formula, space group, theory, remark, formation energy per atom [eV atom⁻¹]
Al3GaP2Sb2, #5, DFT-LDA, doubtful: it includes the strain energy of another functional's geometry, -0.3